DFT results

Q: What does DFT (PBE) give for Fe<sub>3</sub>OsB<sub>4</sub> (space group Pm, No. 6)?
A: The average distance from Fe to its 7 nearest neighbors is 2.196 angstrom.